DFT results

bare Rh(111), surface Rh atom (bonded to 9 Rh, and to Cl of the adsorbate; 0.1 Å above the adsorbate-free surface's top heavy atom; one of 7 alike) beside the adsorbed product of the step WCl4* → WCl3* + Cl* (earlier: WCl5 dissociates at its bond to Cl), coverage 1.01 per nm² by r2SCAN on r2SCAN+rVV10 geometries (remark: the product may have lower forms) → Bader charge of Rh (ground state) 0.06 e, Bader charge of Rh (with the core hole, counting its charge) -0.07 e, range of the initial-state Rh 3d5/2 shifts over the like atoms (highest less lowest) 0.11 eV